DFT results

LAK on r2SCAN geometries gives a Zn atom (bonded to 3 O at 1.84 to 2.00 Å) in amorphous InGaZnO4 of low density (4.75 g/cm³) (defect-free, quenched sample 7) (remark: such values missed their lab check; a learned potential made the glass) a zinc-67 quadrupolar coupling C_Q of 50.9 MHz.